Task: estimate the DFT-PBEsol result for the solute Ag on the (111) surface of Ni (Fm-3m) (unreconstructed, with the A step (close-packed, with a square microfacet), on the vicinal (557) surface with terraces 12.0 Å wide, one Ag per 7.3 Å of step, relative to Ag in place of a top-layer Ni atom in the terrace's middle) (remark: not checked against measurements).
Answer: site energy (in place of a step-edge Ni atom) -0.36 eV, site energy (in place of a top-layer Ni atom at the step's foot) 0.25 eV, site energy (attached to the step as an adatom, with the extra Ni atom at the bulk's energy) -0.34 eV and site energy (as an adatom on the terrace, with the extra Ni atom at the bulk's energy) 0.29 eV

Q: What does HISS give for V_Si near the Si4O5N2/Si(001) interface (site with 4 bonded Si neighbours, 5.0 Å into Si from interface 2) (remark: one site in one model; a nearby site is lower; a lower state of another sort isn't counted; the same calculation in HSE06 missed its lab check)?
A: The transition level above valence band of Si (+2/0) is 0.03 eV.

Q: What does ωB97M-V//ωB97X-D3(BJ) give for the gas-phase dissociative electron attachment e⁻ + SnMe3F → SnMe3⁻ + F (remark: not checked against measurements)?
A: The thermochemical threshold energy at 0 K is 3.78 eV.

Q: What does PBE0-D3(BJ) on r2SCAN+rVV10 geometries give for one HF molecule in methylated silica glass (SiCOH) with three Si atoms for every two methyl groups (simulation cell Si27C18O45H54) (guest in the most stable position of one cell, its centre 2.37 Å from the nearest atom of the empty glass, nearest guest–host pair H–O at 1.61 Å) (remark: not checked against measurements; the glass is a bond-switching model)?
A: The solution energy (from the free gas, negative if bound) is -0.49 eV.